With AM05, we obtain for Fe (space group I4/mmm) a magnetic moment per atom of 0.0 μ_B/atom. Measurements on Fe (bct, I4/mmm) find a saturation moment per atom of 2.2 μB (40 K, 0.8 nm film on MgO(001), Au capped, polarised neutron reflection).
With PET-OMat-S (machine-learned potential), we obtain for CrNiSe2 (space group P-3m1) an average volume per atom of 17 Å³ per atom.
With GGA-PBE, we obtain for CdZn3O4 (space group P-4m2) a formation enthalpy of -1.3 eV/atom.
With GGA-PBEsol, we obtain for SnCaNa2O4 (space group C2/m) an average volume per atom of 13 Å³ per atom.
With GGA-PBEsol, we obtain for CsBr (space group P6_3/mmc) a theoretical density of 3.060 g/cm^3, a mean NN distance of 3.526 Å, a lattice parameter along the a axis of 6.108 Å, a lattice constant c of 7.148 Å and a shortest distance between cesium and a neighbouring atom of 3.526 Å. As measured, CsBr (Pm-3m) has a density of 4.456 g/cm³ (single crystal, 298 K).
With GGA-PBE, we obtain for α-GeTe (+1.6% isotropic strain within the (0001) plane) a computed band gap Eg of 0.7 eV. In experiments on unstrained GeTe (R3m), the optical gap is 0.8 eV (crystalline, approximate absorption edge, probably Burstein-shifted above the true gap).
Calculations on GaSc2YN4 (space group I4/mmm) (-1% isotropic strain within the (100) plane) with GGA-PBEsol yield a strain energy of 3.383 meV atom⁻¹ and an average in-plane stress (σxx + σyy)/2 (tensile > 0) of -4.502 GPa.
With PBE+U, we obtain for Mn2Sr5SbO10 (space group I4/mmm) a largest local magnetic moment (spin contribution) of 3.590 μ_B.
With r²SCAN, we obtain for Ni2MnMo (space group P4/mmm) (remark: not the ground state) a magnetic moment per atom of 1.2 μ_B/atom.
With r²SCAN, we obtain for Pt3TiSi4 (space group Pm) (+1.5% isotropic strain within the (001) plane) (remark: doubtful: the average over energy may be far from the value at the Fermi level itself, and can even change the other way) a density of states N(E) averaged over approximately EF ± 0.2 eV of 0.514 states/eV per atom.
Calculations on WTa (space group Cmmm) (-2.4% isotropic strain within the (100) plane) with GGA-PBE yield a lowest zone-centre optic mode frequency (negative when imaginary) of 144.8 cm^-1.
With GGA-PBEsol, we obtain for NbPO5 (space group P4/nmm) a lattice parameter along the a axis of 6.445 Å, a lattice constant c of 4.060 Å, a theoretical density of 4.016 g/cm^3 and a mean NN distance of 1.603 Å.